DFT results

## rhodium [Fm-3m], solute element Ru at the (111)-oriented free surface, Ru_ad bound to the close-packed B-step with a triangular microfacet, one adatom per 8.0 Å step length, non-reconstructed (332) vicinal slab, 12.3 Å terraces
RPBE on rescaled PBEsol geometries results
remark: relaxed with another moment than this method's
Ru magnetic moment: 1.5 Bohr magnetons

## tungsten [Im-3m], solute element Ru at the (110)-oriented free surface, surface: vicinal (5 4 -1), unreconstructed, step direction: [1-11], terrace width: 11.6 Å, line density: 1 Ru per 8.2 Å of step, site: step foot, top layer, substituting W
RPBE on rescaled PBEsol geometries results
Ru magnetic moment: 0.0 Bohr magnetons